MnNiSi [F-43m], elements: metals by r2SCAN -> energy of the cheapest swap of two unlike atoms 1.33 eV